Task: estimate the hybrid DFT (HSE06) result for monoclinic Zn4SeTe2S (Cm).
Answer: calculated smallest direct gap 1.834 eV and hole mass (harmonic mean over directions) 0.356 m_e

Task: estimate the optB88-vdW result for rhombohedral InGaMgO4 (R3m) (+1.6% (0001) biaxial strain).
Answer: calculated smallest direct gap 1.847 eV

Task: estimate the TASK result for tetragonal Cs2AuH5 (I4mm) (-1% (001) biaxial strain).
Answer: calculated smallest direct gap 2.592 eV

Q: What does MS2 give for rhombohedral Ga3AlBN5 (R3m)?
A: The calculated smallest direct gap is 2.625 eV.